Computed values

| Crystal | Symmetry | Case | Theory | Result |
|---|---|---|---|---|
| CdZnSnO4 | Pmma, #51 | - | MACE-MPA-0 (machine-learned potential) | G_H 45.71 GPa; VRH Young's modulus 122.6 GPa; Voigt-Reuss-Hill Poisson ratio ν_VRH 0.341; polycrystalline longitudinal sound velocity 5.442 km s⁻¹; polycrystalline transverse sound velocity 2.674 km s⁻¹; Debye temperature from elastic wave velocities 376.6 K |
| cubic lanthanum aluminum oxide | - | uniaxially strained by -1% along [001] | PBE+D3 | elastic strain energy 1.006 meV per atom; uniaxial stress (+ tensile, − compressive) -3.018 GPa |
| rocksalt silver(I) chloride | - | uniaxially strained by -0.8% along [001] | GFN1-xTB (tight binding) | elastic strain energy 0.348 meV per atom; uniaxial stress (+ tensile, − compressive) -0.664 GPa |
| Sn5S3Se7 | Cm, #8 | - | PBE+D3(BJ) | shortest Sn–neighbor distance in the first coordination shell 2.599 Å; maximum distance from Sn to its first-shell neighbors 2.735 Å |
| WMoS3Se | P3m1, #156 | (0001) biaxial strain, ε = -2.25% | HSE06@PBE | theoretical bandgap energy 1.26 eV |
| ZrTiSnSe6 | - | 2D sheet, biaxial strain ε_∥ = -1.2% | HSE06 hybrid DFT | E_vac − E_CBM 5.19 eV |
| Sn2GeSi | Pmm2, #25 | (001) biaxial strain, ε = +0.75% | DFT (PBEsol) | lattice constant a 4.262 Å; length of lattice vector b 4.318 Å; c-axis length 6.044 Å; crystallographic density D_x 5.049 g/cm³; average distance from each atom to its closest neighbor 2.559 Å; shortest Si–neighbor distance in the first coordination shell 2.494 Å |
| Cs2AgSbCl6 double perovskite | Fm-3m | - | HSE06@PBE | theoretical minimum direct band gap 3.325 eV |
| RuRhCo2 | P3m1, #156 | (0001) in-plane biaxial strain of +1.5%, no out-of-plane cell relaxation | DFT (PBEsol) | near-Fermi-level density of states (DOS, window half-width ≈ 0.2 eV) 1.088 states/eV per atom; mean Fermi velocity ⟨v_F⟩ 3.537 10⁵ m/s; spin polarization ratio near the Fermi energy -9.85 %; maximum site-projected spin moment 1.709 Bohr magnetons; half-trace of the in-plane stress tensor (compression negative) 8.931 GPa |
| HfIn3N4 | Pm-3m, #221 | same cell size and shape as HfTi3N4 | DFT (PBE) | near-Fermi-level density of states (DOS, window half-width ≈ 0.2 eV) 0.217 states/eV per atom |
| K5F3Cl2 | R-3m | at 3 GPa | r2SCAN meta-GGA | conduction-band effective mass 0.51 m0 |
| TlAlZr2O6 | Amm2 | - | HSE06@PBE | theoretical bandgap energy 3.83 eV |